unsupported 6-cation-layer HfO2 (001) slab cleaved from the centrosymmetric orthorhombic Pbcn phase, Miller indices referred to a 4.9 × 5.7 × 5.2 Å cell, clean surface by r2SCAN+rVV10 (remark: not checked against measurements) => mean metal–ligand bond distance ⟨d⟩ in metal layer 1 numbered from the surface and averaged over the two faces 2.019 Å, mean metal–ligand bond distance ⟨d⟩ in metal layer 2 numbered from the surface and averaged over the two faces 2.076 Å, mean metal–ligand bond distance ⟨d⟩ in metal layer 3 numbered from the surface and averaged over the two faces 2.082 Å
freestanding Hf0.5Zr0.5O2 membrane with (100) faces and 8 cation layers, derived from the polar oIII polymorph (Pca2_1), P ∥ c, alt. Hf/Zr planes, O swapped for 2 F on both sides, 2× per side per 26 Å² by r2SCAN+rVV10 (remark: not checked against measurements) => ⟨d_bond⟩ in cation layer 1 from the P+ face 2.090 Å, ⟨d_bond⟩ in cation layer 2 from the P+ face 2.142 Å, ⟨d_bond⟩ in cation layer 3 from the P+ face 2.140 Å, ⟨d_bond⟩ in cation layer 4 from the P+ face 2.140 Å, ⟨d_bond⟩ in cation layer 5 from the P+ face 2.140 Å, ⟨d_bond⟩ in cation layer 6 from the P+ face 2.140 Å
freestanding (-111)-oriented monoclinic ZrO2 (P21/c) thin film with a thickness of 4 cation layers, clean surface by r2SCAN+rVV10 (remark: not checked against measurements) => mean metal–ligand bond distance ⟨d⟩ in metal layer 1 numbered from the surface and averaged over the two faces 2.123 Å, mean metal–ligand bond distance ⟨d⟩ in metal layer 2 numbered from the surface and averaged over the two faces 2.143 Å